DFT results

[AM05] MoW2Pt6Cu3 (Cmmm) (remark: doubtful: it includes the strain energy of another functional's geometry): energy of mixing ΔE_mix (reference states: WPt2Cu and MoPt2Cu, both in space group P4/mmm) = -2.036 meV/atom